Calculated properties

1. Cd3HgZn3Se7 (R3m): DFT (r2SCAN) (remark: doubtful) c-axis κ_lat at 300 K 0.898 W/mK